DFT results

At the r2SCAN+rVV10 level, bis(acetylacetonato)dioxomolybdenum adsorbed on bare Mo(110) (1.54 nm² cell) (remark: the adsorbed molecule has a nearly broken bond) shows a minimum interatomic distance between O of the adsorbed molecule and Mo of the substrate surface of 2.00 angstrom, a d_min(Mo_mol–Mo_surf) of 2.85 angstrom, a minimum interatomic distance between C of the adsorbed molecule and Mo of the substrate surface of 2.25 angstrom, a percentage elongation of the most stretched Mo-O bond of the adsorbate of 22 % and a Bader net charge of the adsorbate of -2.66 e.